Within ωB97M-V//PBE0-D3(BJ), gaseous NiCl2(PMe3)2 (remark: a ground state's spin is unsure) is found to have a ground-state spin multiplicity of 1.